First-principles data

LAK run on monoclinic HfTiW2As4 in Cm, monoclinic (remark: doubtful: it includes the strain energy of another functional's geometry) finished: formation enthalpy = -0.4 eV per atom
r2SCAN run on Sr4GaBi in C2/c, Pb substituting for Bi, 1 in 4 finished: lattice parameter along the a axis = 10.44 Å, lattice parameter b = 15.02 Å, unit-cell parameter c = 7.255 Å, average distance from the impurity site to the 8 nearest atoms = 3.518 Å, relative change in volume per atom = 0.129 %